Computed values

[HSE06 on r2SCAN geometries] amorphous In-Zn-O with In:Zn = 1:2, In atom (with a share of the trapped electrons; neighbours O at 2.19, 2.20, 2.21, 2.26 and 2.28 Å; nearest metal Zn at 2.82 Å; 6.67 Å from the defect) at interstitial H (charge -1; as a hydroxyl; nearest metals Zn at 2.7 Å, In at 2.7 Å, Zn at 2.8 Å, Zn at 3.1 Å and Zn at 3.1 Å) (remark: such values missed their lab check, which had only other elements; a learned potential made the glass; it may ionize in a larger cell; metals trap two of the electrons, and in HSE06 such forms are almost never as stable as charge +1; includes a lasting rearrangement of the glass): C_Q(¹¹⁵In) = -133 MHz, ηQ = 0.57
[ωB97X-D3(BJ)] gaseous BMe2(OPh), name: dimethyl(phenoxy)borane: zero-point vibrational energy = 4.746 eV
[ωB97M-V//ωB97X-D3(BJ)] an intermediate of the gas-phase ligand exchange TaI5 + BCl3 → TaClI4 + BCl2I, singlet, with both the old and the new bonds (remark: not checked against measurements): relative enthalpy ΔH at 298 K (isolated reactants taken as zero) = 4.9 kJ mol⁻¹
[r2SCAN+rVV10//rev-vdW-DF2] Rh(acac)3 adsorbed on Al-precovered Rh(211) (5.6 Al/nm²), 1.78 nm² cell, acac: acetylacetonate (remark: the same calculation in rev-vdW-DF2 missed its lab check on clean surfaces; the slab's lower magnetic state isn't used): energy of adsorption (negative = exothermic) = -3.68 eV, shift in adsorption energy vs. the clean surface (positive if weaker) = -0.20 eV
[LAK on r2SCAN geometries] amorphous In-Ga-O with In:Ga = 1:2, O atom (bonded to 1 In and 3 Ga; 2.57 Å from the defect) at an O vacancy (charge 0; the missing O was bonded to 1 In and 2 Ga; nearest metals Ga at 1.2 Å, In at 2.2 Å, Ga at 2.6 Å, Ga at 2.8 Å and Ga at 3.5 Å) (remark: such values missed their lab check; a learned potential made the glass): electric quadrupole coupling constant C_Q of the O-17 nucleus = 2.55 MHz
[RPBE//rev-vdW-DF2] reaction Sc(acac)3* → Sc(acac)2* + acac* on Al/Sc-terminated Al3Sc(111) precovered with 6.9 H per nm², 2.03 nm² cell, acac: acetylacetonate (remark: the search may have missed a lower arrangement of the layer; DFT didn't follow the whole path): transition-state energy referenced to the vapour-phase reactant = 2.22 eV, change in transition-state energy from the clean surface, with both energies relative to the gas = 1.27 eV
[DD-RSH-CAM] Mg₃CdTe₄ (P-43m), Cr_Mg defect, ordered phase of the alloy (remark: this method missed its lab check on levels): emission FWHM at room temperature for hole capture in charge state -1 = 0.25 eV
[one-shot HSE06 on r2SCAN+rVV10 orbitals and geometries] a free-standing (112) film of 8 cation layers cut from tetragonal (P42/nmc) Hf0.5Zr0.5O2, indexed on a 3.6 × 3.6 × 5.2 Å cell, Hf and Zr in alternate planes, with 1 × (O replaced by NH) on each face per 37 Å² cell (remark: not checked against measurements; it may have no barrier to the lower form; rough, as the bare film leaves this phase; only metastable): E_sub per O replaced by NH (referenced to the clean slab, NH₃ consumed, H₂O formed, negative if favored) = 1.197 eV